S_C at the C core of the basal-plane 90° Shockley partial dislocation in hexagonal SiC [P63mc] (4H polytype, Burgers vector 1/3⟨1-100⟩, line along ⟨11-20⟩, glide plane (0001), core structure: glide set, with the single-period reconstruction, one defect per 12.3 Å of line) was studied in r2SCAN (remark: this method missed its lab check in Si; the clean core has a lower form, which was corrected for), where its binding energy to the dislocation (positive = attractive) for a mid-gap Fermi level, charge state +1 at the core and +2 in the bulk equals 1.80 eV, its binding energy to the dislocation in charge state +2 (positive = attractive) equals 0.90 eV, its binding energy to the dislocation in charge state +1 (positive = attractive) equals 2.61 eV and its binding energy to the dislocation in charge state 0 (positive = attractive) equals 3.51 eV.
The band of the Si-O stretch of OH bonded to Si (mixed with the bend of OH bonded to Si; motion of the slab's own bonds; 6 modes per cell) at the reacting site before the step O-H* + SiMe3(OEt) → O-SiMe2(OEt)* + CH4 on low-cristobalite SiO2(101) (single-silanol coverage: 4.9 nm⁻²) (cell covering 1.6 square nanometres) was studied in rev-vdW-DF2 (remark: such values missed their lab check in r2SCAN+rVV10), where its ω_harm (intensity-weighted mean) equals 894 cm^-1.
A Si dangling bond (backed by two Si and one Ge, a centre of the Pb family) with added H near the interface of SiO2 on Si0.5Ge0.5(001) coherently strained to Si (depth in Si0.5Ge0.5 = 0.9 Å, relative to interface 1) was studied in HSE06 (remark: one site in one model), where its total spin magnetisation in charge state 0 equals 0.00 μB.
solid Gd(C13H28N3)3 (C13H28N3 has SMILES CC(C)N=C([N-]C(C)C)N(C(C)C)C(C)C) (molecular solid, P21/c, 4 f.u. per primitive cell, assumed isostructural with the cerium analogue) was studied in PBE0-D4//rev-vdW-DF2 (remark: the same calculation in rev-vdW-DF2 missed its lab check on differences between like compounds), where its magnitude of the static lattice energy (vibrations neglected) equals 134.1 kJ mol⁻¹, its sublimation enthalpy at 298 K, estimated as the static lattice energy magnitude minus 2RT equals 129.1 kJ mol⁻¹ and its D4 dispersion correction to the static sublimation energy equals 184.7 kJ mol⁻¹.
Within HSE06, Tc on Ti's site in rutile TiO2 [P42/mnm] (charge -1, spin 1, about D2h symmetry, nucleus: O with 2 Ti at 1.94 to 1.95 Å and 1 Tc at 2.00 Å, 2.0 Å from the atom with the most spin, mean of 2 alike) is found to have a smallest-magnitude principal value of the ¹⁷O hyperfine tensor of 1.43 MHz, a ¹⁷O principal hyperfine coupling constant (middle by magnitude) of 1.69 MHz, an oxygen-17 hyperfine interaction tensor eigenvalue farthest from zero of 7.14 MHz and an A_iso^core(¹⁷O) of 2.00 MHz.
Within r2SCAN+rVV10, the band of the skeletal bend at C bonded to three C and N (mixed with the rock of CH3 bonded to C; skeletal bend at Mo bonded to three N and Si; the higher in wavenumber of 2 such; one mode per cell) at the reacting site after the step Si-H* + Mo(NtBu)2(NMe2)2 → Si-Mo(NtBu)2(NMe2)* + HNMe2 on H-terminated Si(100)-(2×1) (one H per dimer atom) (cell covering 1.2 square nanometres) (remark: the product may have lower forms) is found to have a fraction of the band's vibrational character from the assigned motion of 44 %.
Within r2SCAN+rVV10, a single Co adatom at a close-packed step of Au(100) (remark: this method missed its lab check on metal adatoms) is found to have an E_ad at the lower side of the step edge (isolated-atom reference, negative = stable) of -3.922 eV.
Within RPBE on rescaled r2SCAN geometries, P migration by the interstitial mechanism in TiSi2 [Cmcm] (at rest P takes a site of Si and pushes that atom out) (remark: not checked against measurements; the lowest interstitial has a host atom off its site, which may take a high barrier to reach; in the undisturbed crystal it would dissolve less, bind to vacancies more strongly and perhaps move faster; a lower path may have been missed; reaching this path from the most stable site may cost more) is found to have a classical migration barrier in the [001] direction (no zero-point correction) of 0.75 eV and a migration energy E_m along [001] including r2SCAN ZPE of 0.74 eV.
Within r2SCAN-D4/SMD//B3LYP-D4, the cleavage of the Si–Si bond in the Si cluster model SiH2(SiH3)-SiH3 by aqueous HF2⁻ (no further explicit waters, etchant at 1 mol/L, associative path) (remark: this method missed its lab check; the change with temperature is unreliable; with so few waters the barrier may be far off) is found to have a base-10 logarithm of the per-bond Eyring rate in s⁻¹ at 80 °C and an etchant concentration of 1 mol L⁻¹ of 0.8.
Within HSE06, the H–C complex (H_i–C_B) in zinc-blende BN (Q = -1, S = 1/2, point group ~Cs) (remark: this charge is never the stable one) is found to have a net unpaired spin on all boron atoms combined of 0.15 electrons, a net unpaired spin on all carbon atoms combined of 0.45 electrons, a net unpaired spin on all hydrogen atoms combined of 0.01 electrons and a net unpaired spin on all nitrogen atoms combined of 0.38 electrons.
Within r2SCAN+rVV10//rev-vdW-DF2, CHCHCCCHCHCCH* dissociation into CHCCHCHCC* and C2H2* on Rh(100) (remark: the same calculation in rev-vdW-DF2 missed its lab check) is found to have a reaction barrier measured from the adsorbed reactant of 1.02 eV.
the gas-phase dissociative ionization e⁻ + BBr3(NHMe2) → BBr2(NHMe2)⁺ + Br + 2 e⁻ was studied in CCSD(T)//ωB97X-D3(BJ) (remark: not checked against measurements), where its 0 K thermochemical limit for the reaction equals 9.45 eV.
The reaction OH* + N2H4 → NHNH2* + H2O (surface group's replacement) on hydroxylated rutile SnO2(110), with 4.7 terminal OH and 4.7 bridging OH per nm² (1.29 nm² cell) was studied in rev-vdW-DF2//r2SCAN+rVV10 (remark: not checked against measurements; sensitive to the slab's thickness), where its pre-reaction adsorption energy, negative when bound equals -0.67 eV, its reaction energy at the most stable site found, from separated reactants to separated products equals -0.09 eV and its reaction energy ΔE, separated reactants → adsorbed products (before desorption) equals -0.30 eV.
an O vacancy with added N near the interface of amorphous HfO2 on amorphous In2O3 (5.4 Å into the amorphous HfO2 from interface 1) was studied in HISS (remark: one site in one model; the passivant doesn't stay bonded at the defect; the defect moves or rebonds away from this site; a nearby site is lower; a lower state of another sort isn't counted; includes a wider rearrangement of the stack; an unsure charge correction; the same calculation in HSE06 missed its lab check), where its (+5/+4) charge transition level above the VBM of amorphous In2O3 equals 1.97 eV.
Within r2SCAN ΔSCF on r2SCAN+rVV10 geometries, an S atom (in FS; bonded to F, and to 2 Ti of the surface) of reacted SF4 (split into FS (on Ti) and 3 × F (on Ti)) on clean TiN(100) (adsorption density 0.86 nm⁻²) (remark: its lab check passed, but had no case like this; other products may be lower) is found to have a binding energy of the S 2p3/2 photoemission line (zero at the Fermi level, calibrated using one measured line) of 162.71 eV.
bare Nb(110) following fluorine adsorption, 4.3 × 10¹⁴ cm⁻² F added (simulation cell with a 0.92 nm² cross-section parallel to the surface) was studied in r2SCAN+rVV10 (remark: from a provisional projection), where its mean F-Nb ICOHP for added F bonded to 3 Nb equals -2.12 eV and its average covalent bond order ICOBI between F and Nb for newly added F bonded to 3 Nb equals 0.22.
The recoil ejection of Hf from the surface of (-111) surface of monoclinic HfO2, hydroxylated with 2.3 terminal and 2.3 bridging OH groups per nm², after exchange of OH for Br at 0.8 per nm² (kick along the outward normal to the Hf atom, which has 6 Hf-O and 1 Hf-Br bonds to the surface and lies 2.12 Å below the highest atom, 1.31 nm² cell at 0 K, one trajectory after a recoil of 22.12 eV, the departing fragment being the kicked atoms with any ligands that hung on them, less any that have broken away) was studied in r2SCAN molecular dynamics, where its M_frag (atomic spheres) at 11.8 fs equals 0.00 μB, its M_frag (atomic spheres) at 22.3 fs equals 0.00 μB, its M_frag (atomic spheres) at 34.3 fs equals 0.00 μB, its M_frag (atomic spheres) at 49.3 fs equals 0.00 μB, its M_frag (atomic spheres) at 67.3 fs equals 0.00 μB and its M_frag (atomic spheres) at 94.3 fs equals 0.00 μB.
Within HSE06-D3//r2SCAN+rVV10, acetylacetone (enol) adsorbed on β-Si3N4(0001) with 6.0 Si-H and 6.0 NH per nm² (coverage 0.67 per nm², intact) (remark: not checked against measurements) is found to have an adsorption energy (negative if bound) of -0.64 eV.
A vacancy on the Y sublattice (VY) in cubic Y2O3 (at the Y site with 6 O neighbors (average distance 2.28 Å), spin moment 0 μB in the -1 charge state and 1 μB in the -2 charge state, with the -2 charge state in a metastable structure) was studied in DD-r2SCAN (remark: one charge is never the lowest (negative U)), where its mass-weighted lattice relaxation ΔQ between the -1 and -2 charge states equals 6.59 amu^½ Å and its largest atom displacement on changing charge state, -1/-2 equals 1.01 Å.
Within HSE06, a Sc-for-Hf substitution (ScHf) in ordered Hf0.5Zr0.5O2 [Pc] (polar orthorhombic phase, Hf and Zr in alternate (001) planes, charge +1, spin 1, about C1 symmetry, nucleus: O with 1 Sc at 2.15 Å, 1 Hf at 2.25 Å and 1 Zr at 2.27 Å, with the most spin, mean of 2 alike) (remark: a lower, rearranged state exists) is found to have a smallest-magnitude principal value of the ¹⁷O hyperfine tensor of 36.5 MHz, a ¹⁷O principal hyperfine coupling constant (middle by magnitude) of 38.0 MHz, an oxygen-17 hyperfine interaction tensor eigenvalue farthest from zero of -145 MHz and an A_iso^core(¹⁷O) of 52.2 MHz.
the reaction SiCH3* → CH3* + Si* on Si-terminated IrSi(011) (axes b < a < c) precovered with 12.7 Si per nm² (1.57 nm² cell) was studied in optB88-vdW//rev-vdW-DF2 (remark: the same calculation in rev-vdW-DF2 missed its lab check on clean surfaces' barriers), where its E_TS(covered) − E_TS(clean), both relative to the gas phase equals 0.95 eV.
the reaction HI* → H* + I* on Ru(0001) precovered with 11.8 O per nm² (1.02 nm² cell) was studied in harmonic transition-state theory on r2SCAN+rVV10//rev-vdW-DF2 (remark: the same calculation in rev-vdW-DF2 missed its lab check on clean surfaces' barriers; the saddle is mainly another motion than the bond's breaking), where its log10 of the forward rate constant in s⁻¹ at 200 °C equals 11.0, its log10 of the forward rate constant in s⁻¹ at 300 °C equals 11.4, its log10 of the forward rate constant in s⁻¹ at 400 °C equals 11.7 and its log10 of the reverse rate constant in s⁻¹ at 300 °C, per site at unit coverages equals 3.5.
Within HSE06 ΔSCF on r2SCAN geometries, an O atom (neighbours Zn at 1.91 Å (which has 4 O), In at 2.00 Å (4 O), In at 2.02 Å (5 O)) in a-In–Ga–Zn–O with cation ratio In:Ga:Zn = 5:1:3 (no defects, quench #5) (remark: not checked against measurements; a learned potential made the glass) is found to have a core-electron binding energy shift ΔCEBE of O 1s from the O mean in the defect-free film of -0.26 eV.
Within HSE06, an O vacancy (charge +1; the missing O was bonded to 1 In and 2 Ga; nearest metals Ga at 1.8 Å, In at 2.0 Å, Ga at 2.2 Å, Zn at 3.0 Å and In at 3.2 Å) in a-In–Ga–Zn–O with cation ratio In:Ga:Zn = 2:3:1 (remark: not checked against measurements; a learned potential made the glass) is found to have an energy relative to the average of the two neighboring charge states (positive if this form is never stable) of 0.67 eV.